First-principles data

Compound & Case & Functional & Remark & Average bond length at the Ti sites [Å] & Minimum Ti bond distance d$_{min}$ [Å] & Ti effective coordination number & Largest deviation of Ti from its ideal lattice site [Å] & Average bond length at the Hf sites [Å] & Minimum Hf bond distance d$_{min}$ [Å] \\
\hline
superlattice of alternating rutile TiO$_2$ and HfO$_2$ layers in the (001) orientation & 2 and 2 cation planes in turn, stress-free, space group I-4 & r²SCAN+rVV10 & not checked against measurements; functionals give different space groups & 1.968 & 1.923 & 5.9 & 0.06 & 2.071 & 2.053 \\